Relaxed structures from a DFT study of these cases:
- bis(cyclopentadienyl)cobalt adsorbed on a full inhibitor layer of acetic acid (bound by AcOH → C2H3O2* + ½ H2; 6.8 per nm²) on bare Co(0001)
- the reaction CoCp2 → C10H9Co* + H* (by C-H scission; CoCp2 = bis(cyclopentadienyl)cobalt) at a full inhibitor layer of acetic acid (bound by AcOH → C2H3O2* + ½ H2; 6.8 per nm²) on bare Co(0001)
- the reaction [C2H3O2]* + CoCp2 → C5H5* + [C2H3O2]Co(C5H5)* (CoCp2 = bis(cyclopentadienyl)cobalt) at a full inhibitor layer of acetic acid (bound by AcOH → C2H3O2* + ½ H2; 6.8 per nm²) on bare Co(0001)
- the reaction CoCp2 → Co(C5H5)* + C5H5* (CoCp2 = bis(cyclopentadienyl)cobalt) at a full inhibitor layer of acetic acid (bound by AcOH → C2H3O2* + ½ H2; 6.8 per nm²) on bare Co(0001)
- bis(cyclopentadienyl)cobalt adsorbed on a full inhibitor layer of acetic acid (bound by AcOH → C2H3O2* + ½ H2; 6.8 per nm²), less one molecule per cell, on bare Co(0001)
- the reaction [C2H3O2]* + CoCp2 → C5H5* + [C2H3O2]Co(C5H5)* (CoCp2 = bis(cyclopentadienyl)cobalt) at a full inhibitor layer of acetic acid (bound by AcOH → C2H3O2* + ½ H2; 6.8 per nm²), less one molecule per cell, on bare Co(0001)
- the reaction CoCp2 → C10H9Co* + H* (by C-H scission; CoCp2 = bis(cyclopentadienyl)cobalt) at a full inhibitor layer of acetic acid (bound by AcOH → C2H3O2* + ½ H2; 6.8 per nm²), less one molecule per cell, on bare Co(0001)
- the reaction CoCp2 → Co(C5H5)* + C5H5* (CoCp2 = bis(cyclopentadienyl)cobalt) at a full inhibitor layer of acetic acid (bound by AcOH → C2H3O2* + ½ H2; 6.8 per nm²), less one molecule per cell, on bare Co(0001)

They can include metastable forms and reference structures, such as a clean host or a free molecule. Learned potentials proposed many of the starting structures, and made any amorphous part.

A slab (C20Co112H30O20, net moment 202.8 μB), relaxed in r2SCAN+rVV10 with the first 56 atoms held:
182
Lattice="13.0347 0 0 -6.5174 11.2884 0 0 0 25" pbc="T T F"
Co 3.724 0.537 6
Co 10.242 0.537 6
Co -0.466 1.344 6
Co 6.052 1.344 6
Co 1.862 2.15 6
Co 8.38 2.15 6
Co 4.19 2.957 6
Co 10.707 2.957 6
Co 0 3.763 6
Co 6.517 3.763 6
Co 2.328 4.569 6
Co 8.845 4.569 6
Co -1.862 5.375 6
Co 4.655 5.375 6
Co 0.465 6.182 6
Co 6.983 6.182 6
Co -3.724 6.988 6
Co 2.793 6.988 6
Co -1.397 7.794 6
Co 5.121 7.794 6
Co 0.931 8.601 6
Co 7.448 8.601 6
Co -3.259 9.407 6
Co 3.259 9.407 6
Co -0.931 10.213 6
Co 5.586 10.213 6
Co -5.121 11.02 6
Co 1.397 11.02 6
Co 5.121 0.269 8.001
Co 11.638 0.269 8.001
Co 0.931 1.075 8.001
Co 7.448 1.075 8.001
Co 3.259 1.881 8.001
Co 9.776 1.881 8.001
Co -0.931 2.688 8.001
Co 5.586 2.688 8.001
Co 1.397 3.494 8.001
Co 7.914 3.494 8.001
Co 3.724 4.3 8.001
Co 10.242 4.3 8.001
Co -0.465 5.107 8.001
Co 6.052 5.107 8.001
Co 1.862 5.913 8.001
Co 8.38 5.913 8.001
Co -2.328 6.719 8.001
Co 4.19 6.719 8.001
Co 0 7.526 8.001
Co 6.517 7.526 8.001
Co -4.19 8.332 8.001
Co 2.328 8.332 8.001
Co -1.862 9.138 8.001
Co 4.655 9.138 8.001
Co 0.466 9.945 8.001
Co 6.983 9.945 8.001
Co -3.724 10.751 8.001
Co 2.793 10.751 8.001
Co 10.227 0.527 10.034
Co -0.451 1.382 10.028
Co 1.892 2.174 10.011
Co 8.392 2.157 10.032
Co 6.543 3.761 10.041
Co -1.837 5.412 10.045
Co 5.125 7.779 10.018
Co -3.234 9.398 10.047
Co 5.6 10.223 10
Co -5.114 11.002 10.02
Co 3.76 0.53 10.068
Co 6.063 1.329 10.061
Co 4.199 2.966 10.052
Co 10.734 2.974 10.061
Co -0.007 3.798 10.075
Co 2.323 4.607 10.063
Co 8.889 4.594 10.062
Co 4.653 5.386 10.074
Co 0.486 6.216 10.084
Co 7.001 6.172 10.061
Co -3.713 6.998 10.094
Co 2.798 7.008 10.121
Co -1.38 7.81 10.105
Co 0.945 8.622 10.114
Co 7.447 8.618 10.061
Co 3.241 9.417 10.056
Co -0.916 10.207 10.113
Co 1.401 11.033 10.126
Co 11.659 0.301 11.883
Co 0.955 1.047 11.87
Co 9.839 1.889 11.95
Co 1.394 3.477 11.938
Co 4.672 9.143 11.874
Co -3.763 10.744 11.943
Co 7.496 1.176 12.025
Co 3.194 1.853 11.973
Co 5.599 2.689 11.953
Co 7.966 3.522 11.952
Co 3.72 4.237 12.036
Co 10.323 4.274 11.978
Co 6.023 5.067 11.962
Co -0.438 5.179 12.025
Co -2.36 6.718 12.041
Co 4.265 6.772 12.029
Co 6.545 7.504 11.957
Co 0.018 7.57 12.043
Co -4.26 8.326 12.015
Co 6.922 9.99 12.003
Co 5.111 0.321 12.065
Co -0.833 2.641 12.128
Co 1.962 5.886 12.097
Co 8.338 5.864 12.08
Co 2.336 8.364 12.087
Co -1.938 9.147 12.061
Co 0.441 10.061 12.111
Co 2.845 10.731 12.054
O 5.047 3.868 13.519
O 2.578 0.683 13.606
O 10.983 1.382 13.612
O 0.464 2.97 13.724
O 8.126 4.726 13.802
O 7.637 7.82 13.791
O 7.567 1.289 14.01
O 10.233 4.025 13.961
O -0.303 5.04 14.02
O 2.439 5.619 14.035
O 4.422 6.653 13.998
O -2.599 6.834 13.997
O 0.082 7.685 13.975
O -2.376 9.061 14.008
O 6.799 9.878 14.025
O 4.739 0.566 14.093
O 2.207 8.352 14.063
O 0.473 10.422 14.058
O 3.325 10.818 14.069
C 10.593 0.453 14.425
C 3.551 0.552 14.453
C 0.152 3.983 14.474
C 9.179 4.427 14.482
C 7.06 8.741 14.478
C 7.286 0.215 14.622
C 3.452 6.121 14.604
C -2.502 7.942 14.586
C 1.109 8.053 14.602
C 4.762 3.5 14.772
O 3.647 3.163 15.111
H 6.706 2.901 15.298
H 6.357 4.577 15.65
C 5.939 3.572 15.688
C 11.112 0.545 15.823
H 12.203 0.535 15.777
H 5.536 8.289 15.837
C 3.149 0.348 15.875
C 0.386 3.804 15.937
C 6.623 8.406 15.872
H -3.818 10.644 15.947
C 9.12 4.534 15.976
C 7.334 0.225 16.124
H 2.397 1.089 16.143
H 1.443 3.569 16.079
C 3.534 6.086 16.106
C -2.593 7.929 16.087
C 0.978 8.105 16.098
H 7.061 7.471 16.213
H 10.801 1.497 16.259
H -0.197 2.953 16.294
H 8.488 5.368 16.276
H 0.094 8.689 16.344
H 8.687 3.617 16.382
H 10.128 4.655 16.367
H 4.499 5.688 16.416
H -3.633 7.762 16.377
H 1.616 10.847 16.449
H 4.236 11.003 16.426
H 4.007 0.417 16.538
H 7.516 1.225 16.51
H 0.112 4.703 16.484
H 2.735 5.489 16.536
H -2.001 7.102 16.477
H 0.83 7.092 16.477
H 3.472 7.11 16.474
H -2.255 8.873 16.508
H -0.123 11.127 16.519
H 1.856 8.548 16.561
H 6.857 9.224 16.554
H 5.65 3.297 16.701

A slab (C28Co113H37O18, net moment 202.6 μB), relaxed in r2SCAN+rVV10 with the first 56 atoms held:
196
Lattice="13.0347 0 0 -6.5174 11.2884 0 0 0 30" pbc="T T F"
Co 3.724 0.537 6
Co 10.242 0.537 6
Co -0.466 1.344 6
Co 6.052 1.344 6
Co 1.862 2.15 6
Co 8.38 2.15 6
Co 4.19 2.957 6
Co 10.707 2.957 6
Co 0 3.763 6
Co 6.517 3.763 6
Co 2.328 4.569 6
Co 8.845 4.569 6
Co -1.862 5.375 6
Co 4.655 5.375 6
Co 0.465 6.182 6
Co 6.983 6.182 6
Co -3.724 6.988 6
Co 2.793 6.988 6
Co -1.397 7.794 6
Co 5.121 7.794 6
Co 0.931 8.601 6
Co 7.448 8.601 6
Co -3.259 9.407 6
Co 3.259 9.407 6
Co -0.931 10.213 6
Co 5.586 10.213 6
Co -5.121 11.02 6
Co 1.397 11.02 6
Co 5.121 0.269 8.001
Co 11.638 0.269 8.001
Co 0.931 1.075 8.001
Co 7.448 1.075 8.001
Co 3.259 1.881 8.001
Co 9.776 1.881 8.001
Co -0.931 2.688 8.001
Co 5.586 2.688 8.001
Co 1.397 3.494 8.001
Co 7.914 3.494 8.001
Co 3.724 4.3 8.001
Co 10.242 4.3 8.001
Co -0.465 5.107 8.001
Co 6.052 5.107 8.001
Co 1.862 5.913 8.001
Co 8.38 5.913 8.001
Co -2.328 6.719 8.001
Co 4.19 6.719 8.001
Co 0 7.526 8.001
Co 6.517 7.526 8.001
Co -4.19 8.332 8.001
Co 2.328 8.332 8.001
Co -1.862 9.138 8.001
Co 4.655 9.138 8.001
Co 0.466 9.945 8.001
Co 6.983 9.945 8.001
Co -3.724 10.751 8.001
Co 2.793 10.751 8.001
Co 10.257 0.564 10.034
Co -0.468 1.372 10.02
Co 1.894 2.163 10.013
Co 2.351 4.586 10.015
Co 0.459 6.181 10.04
Co 2.814 6.999 10.047
Co 5.119 7.8 10.045
Co 0.949 8.607 10.022
Co 7.47 8.615 10.013
Co 3.282 9.411 10.036
Co 1.393 11.047 10.035
Co 3.745 0.554 10.095
Co 6.067 1.358 10.109
Co 8.391 2.164 10.128
Co 4.218 2.968 10.08
Co 10.703 2.973 10.092
Co -0.024 3.786 10.054
Co 6.541 3.756 10.089
Co 8.856 4.571 10.116
Co -1.862 5.389 10.109
Co 4.667 5.37 10.072
Co 7.004 6.169 10.052
Co -3.699 6.975 10.084
Co -1.403 7.803 10.081
Co -3.229 9.432 10.067
Co -0.934 10.231 10.064
Co 5.599 10.195 10.083
Co -5.1 11 10.065
Co 11.682 0.276 11.937
Co 0.946 1.119 11.862
Co 1.4 3.528 11.87
Co 1.879 5.949 11.914
Co 0.023 7.541 11.935
Co 6.528 7.58 11.874
Co -4.187 8.349 11.938
Co 0.482 9.917 11.92
Co 2.816 10.724 11.882
Co 3.217 1.897 12.021
Co -0.884 2.693 12.02
Co 3.658 4.309 11.998
Co 6.044 5.139 11.991
Co 8.353 5.945 12.04
Co 4.24 6.73 12.023
Co 2.343 8.316 11.979
Co 4.627 9.123 12.048
Co -1.853 9.152 12.037
Co -3.724 10.779 12.048
Co 5.141 0.278 12.062
Co 7.515 1.016 12.059
Co 9.845 1.819 12.061
Co 5.585 2.697 12.058
Co 7.909 3.499 12.1
Co 10.248 4.294 12.062
Co -0.415 5.136 12.055
Co -2.309 6.739 12.099
Co 6.975 10.023 12.096
O 7.593 8.402 13.596
O 6.165 11.093 13.741
O 5.209 5.924 13.787
O 2.561 1.866 13.901
O 5.158 0.4 14.021
O 7.805 0.694 14.015
O 5.541 2.599 14.019
O -0.541 2.662 13.985
O 10.154 4.279 14.007
O 3.559 4.445 14.01
O -0.135 4.861 13.986
O -2.042 9.133 13.973
O -4.081 10.924 14.026
O 9.927 1.396 14.06
O 8.034 3.588 14.09
O 8.018 6.269 14.059
O -2.4 6.937 14.106
O 4.842 9.339 14.059
C 7.634 7.391 14.409
C 2.356 0.781 14.528
C 4.497 5.108 14.486
C 5.464 10.332 14.491
C 8.862 1.024 14.619
C 5.386 1.493 14.599
C -0.337 3.757 14.566
C 9.09 4.02 14.622
C -2.326 8.089 14.61
H 2.655 9.906 14.728
H 3.825 7.535 14.794
C 2.142 8.97 14.836
C 2.766 7.697 14.863
C 0.737 8.792 15.033
H 0 9.584 15.037
C 1.752 6.727 15.108
H 1.896 5.663 15.19
C 0.5 7.394 15.164
H -0.436 6.884 15.296
C 7.166 7.648 15.807
H 6.086 7.813 15.764
H 0.848 1.099 15.941
C 4.831 4.998 15.941
C 5.386 10.67 15.947
H 11.764 0.458 16.041
C 1.924 0.926 15.96
H 5.889 4.742 16.016
C 8.812 0.954 16.125
C 5.447 1.473 16.103
C -0.278 3.776 16.072
C 9.113 4.269 16.108
C -2.552 8.274 16.092
H 7.628 8.557 16.191
H -3.183 9.151 16.238
H 9.451 5.294 16.261
H 8.365 0.01 16.436
H 5.843 0.518 16.446
H 2.385 1.801 16.415
H 0.77 3.806 16.384
H 4.223 4.23 16.415
H -0.772 4.672 16.446
H 4.675 5.96 16.436
H 4.57 10.125 16.418
H 6.325 10.407 16.435
H 2.139 0.028 16.537
H 4.438 1.584 16.504
H 8.163 1.754 16.475
H 6.052 2.299 16.472
H -0.742 2.885 16.492
H 7.385 6.8 16.452
H -2.999 7.392 16.547
H 9.797 1.078 16.568
H 9.834 3.605 16.587
H 8.129 4.126 16.552
H -1.594 8.479 16.576
Co 1.753 8.04 16.657
H 4.179 7.776 18.085
H 2.919 10.154 18.13
C 3.117 7.931 18.203
C 2.453 9.185 18.219
H 2.303 5.848 18.29
C 2.123 6.912 18.314
C 0.849 7.54 18.448
C 1.049 8.944 18.363
H 0.279 9.7 18.388
H -0.101 7.035 18.527

A slab (C28Co113H37O18, net moment 201.4 μB), relaxed in r2SCAN+rVV10 with the first 56 atoms held:
196
Lattice="13.0347 0 0 -6.5174 11.2884 0 0 0 30" pbc="T T F"
Co 3.724 0.537 6
Co 10.242 0.537 6
Co -0.466 1.344 6
Co 6.052 1.344 6
Co 1.862 2.15 6
Co 8.38 2.15 6
Co 4.19 2.957 6
Co 10.707 2.957 6
Co 0 3.763 6
Co 6.517 3.763 6
Co 2.328 4.569 6
Co 8.845 4.569 6
Co -1.862 5.375 6
Co 4.655 5.375 6
Co 0.465 6.182 6
Co 6.983 6.182 6
Co -3.724 6.988 6
Co 2.793 6.988 6
Co -1.397 7.794 6
Co 5.121 7.794 6
Co 0.931 8.601 6
Co 7.448 8.601 6
Co -3.259 9.407 6
Co 3.259 9.407 6
Co -0.931 10.213 6
Co 5.586 10.213 6
Co -5.121 11.02 6
Co 1.397 11.02 6
Co 5.121 0.269 8.001
Co 11.638 0.269 8.001
Co 0.931 1.075 8.001
Co 7.448 1.075 8.001
Co 3.259 1.881 8.001
Co 9.776 1.881 8.001
Co -0.931 2.688 8.001
Co 5.586 2.688 8.001
Co 1.397 3.494 8.001
Co 7.914 3.494 8.001
Co 3.724 4.3 8.001
Co 10.242 4.3 8.001
Co -0.465 5.107 8.001
Co 6.052 5.107 8.001
Co 1.862 5.913 8.001
Co 8.38 5.913 8.001
Co -2.328 6.719 8.001
Co 4.19 6.719 8.001
Co 0 7.526 8.001
Co 6.517 7.526 8.001
Co -4.19 8.332 8.001
Co 2.328 8.332 8.001
Co -1.862 9.138 8.001
Co 4.655 9.138 8.001
Co 0.466 9.945 8.001
Co 6.983 9.945 8.001
Co -3.724 10.751 8.001
Co 2.793 10.751 8.001
Co 10.263 0.56 10.024
Co -0.452 1.376 10.036
Co 1.885 2.167 10.016
Co 2.354 4.583 10.024
Co 0.45 6.175 10.035
Co 2.789 7.013 10.046
Co 5.136 7.815 10.026
Co 0.955 8.601 10.042
Co 7.476 8.611 10.017
Co 1.394 11.048 10.03
Co 3.748 0.543 10.071
Co 6.07 1.362 10.101
Co 8.393 2.165 10.121
Co 4.221 2.982 10.075
Co 10.711 2.97 10.088
Co -0.016 3.778 10.061
Co 6.539 3.769 10.107
Co 8.855 4.57 10.111
Co -1.865 5.382 10.104
Co 4.678 5.37 10.063
Co 6.998 6.165 10.07
Co -3.703 6.976 10.079
Co -1.405 7.8 10.069
Co -3.235 9.429 10.068
Co 3.272 9.392 10.063
Co -0.931 10.223 10.056
Co 5.598 10.197 10.071
Co -5.094 11.018 10.078
Co 11.694 0.283 11.929
Co 1.413 3.536 11.895
Co 1.866 5.953 11.913
Co 4.19 6.767 11.901
Co 0.012 7.534 11.931
Co 6.505 7.566 11.901
Co -4.209 8.346 11.945
Co 0.486 9.913 11.912
Co 2.822 10.726 11.875
Co 5.146 0.255 12.037
Co 7.513 1.018 12.05
Co 0.97 1.11 11.95
Co 3.289 1.89 11.961
Co -0.896 2.693 12.024
Co 3.682 4.345 12.014
Co -0.419 5.118 12.041
Co 8.355 5.946 12.037
Co -1.859 9.134 12.026
Co -3.706 10.766 12.047
Co 9.843 1.809 12.05
Co 5.582 2.676 12.064
Co 7.9 3.492 12.089
Co 10.232 4.285 12.062
Co 6.001 5.153 12.061
Co -2.309 6.722 12.08
Co 2.337 8.342 12.126
Co 4.657 9.138 12.054
Co 6.994 10.016 12.055
O 2.097 1.864 13.614
O 7.623 8.392 13.643
O 6.227 11.116 13.697
O 5.175 0.315 13.997
O 7.804 0.668 14
O 9.932 1.345 14.03
O 5.494 2.519 14.033
O -0.647 2.664 14.007
O 10.112 4.26 14.009
O 3.59 4.41 13.994
O -0.175 4.846 13.965
O 5.589 5.409 14.008
O 8.12 6.261 14.031
O -2.072 9.103 13.958
O 8.002 3.539 14.064
O -2.339 6.895 14.079
O 4.915 9.368 14.077
O -4.026 11.007 14.094
C 2.225 0.875 14.446
C 7.67 7.346 14.413
H 3.876 7.433 14.454
C 2.815 7.623 14.472
C 2.216 8.924 14.483
H 2.76 9.848 14.475
C 5.581 10.338 14.485
C 8.876 0.958 14.597
C 5.395 1.397 14.596
C -0.431 3.765 14.568
C 9.046 3.975 14.613
C 4.608 4.862 14.584
C -2.304 8.043 14.591
C 1.795 6.683 14.827
C 0.826 8.771 14.819
H 1.927 5.616 14.896
H 0.106 9.579 14.871
C 0.566 7.378 14.963
H -0.37 6.888 15.151
H 6.063 7.721 15.716
C 7.13 7.505 15.8
C 1.998 1.238 15.878
C 5.654 10.643 15.947
H 0.932 1.436 15.997
H 11.953 0.414 16.084
C 8.873 0.805 16.094
C 5.518 1.348 16.096
H 2.52 2.169 16.099
C -0.427 3.844 16.072
C 9.044 4.186 16.103
C 4.64 4.814 16.086
C -2.505 8.203 16.078
H 9.381 5.205 16.296
H 7.605 8.35 16.298
H -3.152 9.063 16.254
H 6.671 10.464 16.296
H 5.893 0.374 16.404
H 6.177 2.143 16.44
H 0.595 4.013 16.423
H 5.637 4.522 16.415
H -1.031 4.698 16.379
H 7.276 6.59 16.369
Co 1.872 7.974 16.395
H 1.876 11.153 16.365
H 2.311 0.442 16.55
H 9.88 0.856 16.501
H 8.279 1.612 16.522
H -0.818 2.931 16.52
H 8.048 4.037 16.517
H 3.894 4.12 16.469
H 4.428 5.812 16.476
H -2.921 7.303 16.528
H -1.539 8.421 16.543
H 4.956 10.022 16.504
H 4.541 1.498 16.555
H 9.75 3.506 16.581
H 4.323 7.648 17.801
C 3.265 7.825 17.926
H 3.119 10.051 17.895
H 2.408 5.759 18.042
C 2.632 9.093 17.972
C 2.251 6.826 18.063
C 1.228 8.88 18.142
C 0.998 7.481 18.232
H 0.474 9.653 18.194
H 0.039 6.997 18.334

A slab (C18Co112H27O18, net moment 202.4 μB), relaxed in r2SCAN+rVV10 with the first 56 atoms held:
175
Lattice="13.0347 0 0 -6.5174 11.2884 0 0 0 25" pbc="T T F"
Co 3.724 0.537 6
Co 10.242 0.537 6
Co -0.466 1.344 6
Co 6.052 1.344 6
Co 1.862 2.15 6
Co 8.38 2.15 6
Co 4.19 2.957 6
Co 10.707 2.957 6
Co 0 3.763 6
Co 6.517 3.763 6
Co 2.328 4.569 6
Co 8.845 4.569 6
Co -1.862 5.375 6
Co 4.655 5.375 6
Co 0.465 6.182 6
Co 6.983 6.182 6
Co -3.724 6.988 6
Co 2.793 6.988 6
Co -1.397 7.794 6
Co 5.121 7.794 6
Co 0.931 8.601 6
Co 7.448 8.601 6
Co -3.259 9.407 6
Co 3.259 9.407 6
Co -0.931 10.213 6
Co 5.586 10.213 6
Co -5.121 11.02 6
Co 1.397 11.02 6
Co 5.121 0.269 8.001
Co 11.638 0.269 8.001
Co 0.931 1.075 8.001
Co 7.448 1.075 8.001
Co 3.259 1.881 8.001
Co 9.776 1.881 8.001
Co -0.931 2.688 8.001
Co 5.586 2.688 8.001
Co 1.397 3.494 8.001
Co 7.914 3.494 8.001
Co 3.724 4.3 8.001
Co 10.242 4.3 8.001
Co -0.465 5.107 8.001
Co 6.052 5.107 8.001
Co 1.862 5.913 8.001
Co 8.38 5.913 8.001
Co -2.328 6.719 8.001
Co 4.19 6.719 8.001
Co 0 7.526 8.001
Co 6.517 7.526 8.001
Co -4.19 8.332 8.001
Co 2.328 8.332 8.001
Co -1.862 9.138 8.001
Co 4.655 9.138 8.001
Co 0.466 9.945 8.001
Co 6.983 9.945 8.001
Co -3.724 10.751 8.001
Co 2.793 10.751 8.001
Co 10.274 0.574 10.043
Co 1.884 2.157 10.028
Co 2.351 4.583 10.015
Co 2.82 6.993 10.024
Co 0.937 8.608 10.028
Co 7.463 8.61 10.03
Co -3.24 9.422 10.042
Co 3.296 9.421 10.014
Co 1.403 11.044 10.028
Co 3.747 0.544 10.085
Co -0.452 1.371 10.055
Co 6.068 1.36 10.102
Co 8.401 2.168 10.108
Co 4.214 2.972 10.073
Co 10.715 2.974 10.099
Co -0.02 3.786 10.053
Co 6.539 3.76 10.087
Co 8.855 4.569 10.108
Co -1.86 5.382 10.098
Co 4.665 5.369 10.08
Co 0.46 6.192 10.051
Co 6.992 6.173 10.061
Co -3.706 6.973 10.069
Co -1.391 7.781 10.083
Co 5.127 7.807 10.061
Co -0.929 10.241 10.056
Co 5.603 10.198 10.101
Co -5.104 11.011 10.088
Co 1.397 3.546 11.871
Co 1.864 5.966 11.918
Co 6.533 7.568 11.927
Co -4.171 8.335 11.937
Co 2.347 8.315 11.904
Co 0.503 9.963 11.921
Co 2.821 10.725 11.873
Co 11.709 0.287 11.99
Co 7.509 1.043 12.027
Co 0.999 1.114 11.961
Co 3.248 1.867 12
Co -0.874 2.71 12.045
Co 5.57 2.698 12.048
Co 3.648 4.302 12.009
Co 6.031 5.136 12.012
Co -0.418 5.161 12.042
Co 8.346 5.922 12.023
Co 4.224 6.745 12.023
Co 0.038 7.593 12.023
Co -1.821 9.156 11.967
Co -3.695 10.702 12.037
Co 5.131 0.281 12.065
Co 9.852 1.81 12.067
Co 7.905 3.48 12.084
Co 10.244 4.29 12.065
Co -2.345 6.72 12.06
Co 4.596 9.121 12.067
Co 6.98 10.009 12.095
O 7.524 8.295 13.624
O 2.171 1.655 13.728
O -0.693 8.544 13.696
O 5.146 5.967 13.758
O 6.124 10.968 13.762
O 7.81 0.502 13.921
O 9.922 1.229 14.043
O 5.474 2.599 13.995
O -0.525 2.799 13.993
O 10.138 4.248 14.012
O 3.491 4.493 14.026
O -0.101 5.001 13.987
O 8.116 6.19 14.035
O 5.132 0.392 14.053
O 8.044 3.47 14.054
O -2.295 7.043 14.086
O 4.674 9.304 14.106
O -3.968 10.766 14.068
C 7.834 7.327 14.431
C 2.309 0.624 14.49
C 8.9 0.675 14.536
C 4.371 5.238 14.492
C -1.489 7.899 14.486
C 5.439 10.192 14.53
C 5.372 1.5 14.603
C -0.29 3.894 14.57
C 9.095 3.881 14.613
H 2.798 10.355 15.828
C 8.972 0.101 15.926
C 7.833 7.649 15.89
C -1.404 8.272 15.932
C 2.14 0.893 15.952
C 4.589 5.34 15.968
H -4.637 8.57 16.047
H -1.649 9.334 16.017
C 5.623 10.417 15.998
H 1.102 1.181 16.122
C 5.576 1.551 16.093
C -0.171 3.894 16.069
C 9.133 3.919 16.116
H 11.916 0.173 16.216
H 2.758 1.745 16.233
H 5.607 5.007 16.182
H 6.804 7.825 16.21
H 6.671 10.25 16.245
H 6.612 1.847 16.268
H 0.891 3.903 16.328
H 4.508 6.385 16.273
H -0.375 8.145 16.274
H 7.985 0.081 16.38
H 9.688 4.798 16.443
H 4.946 2.324 16.533
H -0.636 3.007 16.494
H 9.666 3.035 16.475
H 8.126 3.92 16.53
H 3.871 4.731 16.512
H -0.625 4.797 16.474
H 8.261 6.83 16.462
H -2.082 7.671 16.533
H 2.396 0.021 16.552
H 5.38 0.588 16.56
H 9.678 0.643 16.55
H 4.99 9.758 16.587
